| compound | symmetry | case | lab value | method | remark | result |
|---|---|---|---|---|---|---|
| TiN(335) slab | Fm-3m, cubic | unreconstructed, vicinal to N-ended (111), second lowest-energy edge termination in PBEsol at midway chemical potentials, whose least coordinated atom is Ti with 3 neighbours, with 1.3 fewer N atoms per period than the crystal and its terraces would have | TiN (Fm-3m): work function 3.74 eV (approximate value) | LDA on rescaled PBEsol geometries | not checked against measurements | WF 4.66 eV |
| gaseous MeCHO | - | name: acetaldehyde | - | ωB97X-D3(BJ) | - | q_Hirshfeld(CH3 group) 0.07 e; q_Hirshfeld(CH group) 0.17 e; q_Hirshfeld(O) -0.25 e |
| m-HfO2 | - | silver interstitial, net spin 0 μB at charge +3 and 1 μB at charge +2 | - | r²SCAN | the host also self-traps holes; such energies were too low in their lab check | vertical absorption energy for exciting a valence band electron to the defect at charge +3 1.58 eV |
| isolated neutral Ga–Ir atom pair | - | lowest electronic state found, spin-unrestricted | - | scalar-relativistic r2SCAN | - | expectation value of S² at a separation of 1.4 Å 0.16; expectation value of S² at a separation of 1.5 Å 0.23; expectation value of S² at a separation of 1.6 Å 2.02; expectation value of S² at a separation of 1.8 Å 2.03; expectation value of S² at a separation of 2 Å 2.03; expectation value of S² at a separation of 2.2 Å 2.02 |
| α-cristobalite SiO2(101) with a single-silanol density of 4.9 × 10^14 cm⁻² | - | etch step (*O)2(*S)SiF + H(g) → (*O)(*S)SiF• + *OH (H• breaking the Si-O back bond, from the O side; S in place of one of the site's O neighbours), 1.63 nm² cell | - | rev-vdW-DF2//r2SCAN+rVV10 | r2SCAN+rVV10 missed its lab check on barriers; a lower path may exist; semilocal DFT tends to lower or remove radicals' barriers | E(TS) − E(adsorbed state) 1.20 eV; E_TS − E_separated reactants 1.12 eV; reverse barrier 0.60 eV; maximum energy climb along the reaction path, from any state to a later one 1.20 eV |
| wurtzite GaN with Sc on 8.33% of the cation sites | - | (0001) film at 0% biaxial strain, one quasi-random Ga44Sc4N48 cell, lowest unconstrained path found for polarization reversal in 48 formula units | - | LDA | not checked against measurements | energy barrier for polarization reversal 110.2 meV per formula unit |
| gas-phase dissociative ionization e⁻ + NHEt → NEt + H⁺ + 2 e⁻ | - | parent molecule: ethylaminyl radical | - | B2GP-PLYP-D3(BJ)//ωB97X-D3(BJ) | not checked against measurements | thermochemical threshold at 0 K 17.14 eV |
| Si-doped monoclinic HfO2 (P21/c) with 3.12% of cation sites doped and uncompensated O vacancies on 1.56% of O sites | - | stress-free, one quasi-random Hf31SiO63 cell | - | HSE | not checked against measurements | smallest pseudocubic lattice constant 5.144 angstrom; intermediate edge length of the pseudocubic cell 5.152 angstrom; long-axis lattice parameter of the pseudocubic cell 5.321 angstrom |